First-principles data

1. [MoO$_3$(C$_3$H$_4$O$_3$)]2− in water, distorted trigonal bipyramidal, singlet, ligand bound by 1 alcohol O and 1 carboxyl O; ligand, in any protonation state: L-lactate: B3LYP-D4/C-PCM with no outer waters bond length from Mo to the ligand's alcohol O 1.964 Å, Mo–O coordination distance for the bound carboxyl group 2.327 Å, bond length R(Mo–O$_{oxo}$) 1.748 Å